Computed values

- LaPtPb2Si (space group I4mm): rev-vdW-DF2 cell volume per atom 25.5 Å3/atom
- delafossite CuYO2 (space group No. 166): GAM E_f -2.10 eV atom⁻¹